DFT results

DFT (r2SCAN) predicts that the C_O–Mg_Hf pair in ferroelectric orthorhombic HfO₂ (charge +1, at a 3-fold site of O, C1 symmetry, local vibrational mode: the 2nd highest of 2, an asymmetric O-C-O stretch) has a proportion of the vibrational mode's kinetic energy localised on the carbon of the defect of 0.60, a squared amplitude of the normalised mass-weighted eigenvector on one O atom at a distance of 1.42 Å from the defect C of 0.22 and a squared amplitude of the normalised mass-weighted eigenvector on one O atom at a distance of 1.40 Å from the defect C of 0.11.
DFT (PBEsol) gives the band of the antisymmetric N-H stretch of hydrogen-bonded NH2 bonded to Si (one mode per cell) at the reacting site after the step N-H* + Si(nPr)(OMe)3 → N-Si(nPr)(OMe)2* + MeOH on β-Si₃N₄(0001) covered with NH₂ (6.0 nm⁻²) and NH (6.0 nm⁻²) (slab model with a cell area of 1.5 nm²) (remark: the product may have lower forms) an average length of the stretching bonds of 1.024 Å.
optB88-vdW//rev-vdW-DF2 predicts that CHC adsorbed on Ir(111) precovered with 3.9 C per nm² (1.03 nm² cell) (remark: the same calculation in rev-vdW-DF2 missed its lab check on clean surfaces; the layer rearranges into a higher form than its reference, and a lower one may exist; the search may have missed a lower arrangement of the layer) has an energy of formation from CH₄(g) and H₂(g) of 3.30 eV and a shift in adsorption energy vs. the clean surface (positive if weaker) of 0.67 eV.
r2SCAN with HSE06 band edges + a hydrogenic model with r2SCAN's band mass predicts that Cl_Se in MgZn₇Se₈ (F4̄3m) (ordered-alloy host, Wyckoff position 16e, coordinated by 3 Zn and 1 Mg (mean bond length 2.47 Å)) (remark: the host's gap may be too narrow; this method missed its lab check) has a transition level ε(+/0) measured from the VBM of 2.47 eV and a transition level ε(+/0) measured down from the CBM of 0.02 eV.
DFT (r2SCAN) gives zinc on the germanium site at the undissociated screw dislocation in Ge (Fd3̄m) (Burgers vector 1/2⟨110⟩, line along ⟨110⟩, core structure: glide set, reconstructed with a double period, one defect per 16.1 Å of line) a nearest-neighbor distance of Zn at the dislocation core, charge state -2 of 2.41 Å, a Löwdin Q(Zn), core site, charge state -2 of 1.26 e, a distance of the lowest-energy site from the dislocation core centre, charge state -2 of 4.1 Å and an excess Voronoi volume, in the undecorated dislocation core, of the lowest-energy site for defect charge -2 of 1.6 %.
RPBE on r2SCAN geometries predicts that interstitial Ti in V2AlC (P63/mmc) (remark: not checked against measurements; it pushes an atom of V off its site) has a dissolution energy of Ti, referenced to bulk Ti of 3.49 eV.
PBEsol on r2SCAN geometries gives Au migration by the vacancy mechanism in ZrC (Fm-3m) (on Zr's site, paired with a vacancy of Zr) (remark: not checked against measurements; an upper bound; a lower path may be missing; activation energies built on it missed their lab check) a 3D migration barrier of 5.76 eV and a highest saddle-point energy for solute jumps, relative to the most stable solute–vacancy pair of 5.01 eV.
rev-vdW-DF2 gives the band of the scissor of SH2 bonded to Zn (the lower in wavenumber of 2 such; one mode per cell) at the reacting site after the step S-H* + SiMe3(NMe2) → S-SiMe3* + HNMe2 on zinc-blende ZnS(110), with one H2S for each top Zn, a third of them split into SH and H (1.2 nm² cell) (remark: not checked against measurements; the product may have lower forms) an infrared intensity I_⊥ (per cell, field perpendicular to the surface plane) of 0.2 km/mol.
DD-r2SCAN predicts that the Al_Si–B_Si pair in β-SiC (most favourable atomic arrangement for each defect charge) (remark: not checked against measurements) has a P_min (q = 0), lowest principal value of the elastic dipole tensor P_ij (P > 0 for expansion) of -5.7 eV, a median of the three elastic dipole tensor eigenvalues for the defect with charge 0 (positive when the crystal tends to expand) of -0.3 eV and an elastic dipole tensor, max. principal value (q = 0, > 0 for expansion) of 1.0 eV.
RPBE predicts that diffusion of the interstitial O along the coincidence interface of tetragonal WSi2(110) with Si-terminated 3C-SiC(111) (near-coincidence 4:9 cell, rotated through 0.2°, SiC layer under -1.7% and -2.5% in-plane strain) (remark: the same calculation in r2SCAN missed its lab check; an idealized interface) has a ΔE_m ([1̄11]) of 1.97 eV, a migration energy barrier for the in-plane direction perpendicular to [1̄11] of 1.97 eV, a lowest-direction migration energy relative to bulk of 1.10 eV and a migration barrier in the easiest direction minus the bulk's, plus the segregation energy of -2.99 eV.
PW6B95-D3(BJ)//ωB97X-D3(BJ) gives the gas-phase oxidative addition Cu(hfac) + SiH2Cl2 → CuH(SiHCl2)(hfac) (hfac: hexafluoroacetylacetonate) (remark: the same calculation in ωB97M-V missed its lab check on transition metals' reaction enthalpies; a species has a lower, rearranged form; a species is a high-lying triplet, not what would really form) a heat of reaction ΔH at 298 K of 188.5 kJ/mol.
DFT (r2SCAN) gives the Rh/TaN/Rh sandwich with fcc (111) metal and a 7-plane, N-terminated B1 TaN(111) interlayer (bottom layer first, near-coincidence cell with 4, 3 and 4 surface unit cells, strain no more than 0.1%, twist angles between neighbouring crystals' close-packed directions θ_1 = 30°, θ_2 = 30°, parallel lead orientations (no twin)) (remark: this method missed its lab check; an idealized interface; a layer is distorted or partly rebuilt; counted to the lower form of the bare face; it has moments that may be an artifact) an interfacial work of adhesion between TaN and the underlying Rh of 1.96 J m-2 and an interface work of adhesion, TaN/top Rh of 1.94 J m-2.